DFT results

r2SCAN+rVV10 predicts that Li2CdSnTe4 (I-4) has a ρ of 4.80 g/cm^3, an energy above the lowest-energy combination of other phases of 2 meV per atom and an atomization energy per atom of 2.90 eV atom⁻¹.